Simulation summary

Task: estimate the r2SCAN meta-GGA result for Zr3Pd2Al in P4/mmm.
Answer: width of the hyperbolic region 0.00 eV and interband ε2 averaged over 800–2500 nm 43

Q: What does r2SCAN meta-GGA give for orthorhombic Y3Mg2Ru in No. 65?
A: The shear modulus G is 28.6 GPa, the tensile modulus is 73.3 GPa, the negative ratio of transverse to axial strain is 0.28, the calculated density is 4.63 g/cm³, the bulk modulus of elasticity is 54.0 GPa and the universal anisotropy factor AU is 0.92.